| formula | symmetry | system | theory | result | measured |
|---|---|---|---|---|---|
| Ni₃AlTe₂ | P6₃/mmc | - | r2SCAN+rVV10 | incompressibility 56 GPa | - |
| TiSn (101̄1) surface | P6₃/mmc | - | r²SCAN | surface energy 0.96 J m-2 | - |
| ZrNbC₂ | R3̄m | spin-orbit: if heavy | phonons alone in r2SCAN, at 300 K | phonon contribution to the electrical resistivity at room temperature 22.47 micro-ohm cm; conduction-electron mean free path at room temperature calculated with r2SCAN plus any correction for spin-orbit interaction 5.1 nm | Zr0.5Nb0.5C (alloy, Fm-3m): resistivity 68 μΩ cm (before irradiation) |
| AgHgCd | I4mm | - | r2SCAN+rVV10 | ΔHf -0.01 eV atom⁻¹ | - |
| CrMoF₆ | R3̄ | temperature: 300 | Boltzmann equation in r2SCAN+U+rVV10 | mean phonon Γ/ω at room temperature (r2SCAN+U BTE) 1.63 %; coherence fraction κC/κL at room temperature (r2SCAN+U, BTE) 2.48 % | - |
| LiHf₃N₄ | Pm3̄m | - | r²SCAN | smallest eigenvalue of the plasma frequency tensor 5.38 eV; ratio of the second-largest to the largest principal plasma energy 1; solar absorption efficiency of a flat surface 46 %; light transmittance τv of a layer of thickness 200 nm under daylight illumination 33 %; Q_LSP (−ε′/ε″) at 555 nm 0.00; R at 555 nm 8 % | - |
| Na₃AlAs₂ | Ibam | - | r²SCAN | mass per unit volume 2.82 g/cm^3; decomposition energy ΔEd (compound minus competing phases) -42 meV per atom; cohesive energy (E_coh) 2.76 eV atom⁻¹ | density 2.8 g/cm³ (orthorhombic, calculated from lattice parameters, X-ray) |
| Na2Nd3Te2Se3 | R3m | wavelength: 633, thickness: 10 | r2SCAN, from the optical spectrum | plasma frequency of the conduction electrons 2.23 eV | - |
| Sn₃Te₂Se | Pnma | temperature: 900, bands: hse06, carriers: holes, doping: 19 | strained cells' levels (r2SCAN, without spin-orbit coupling) | hole deformation potential Ξh 2.6 eV | - |
| (NO)(PF₆) | P2₁ | - | r2SCAN+rVV10 | decomposition energy ΔEd (compound minus competing phases) -42 meV per atom | - |
| GeSb₄Te₄ | P3̄m1 | - | r2SCAN+D4 | net spin moment 0.00 Bohr magnetons per atom | - |
| ScTi₂N₃ | P3̄m1 | - | r²SCAN | ΔHf -2.02 eV atom⁻¹ | - |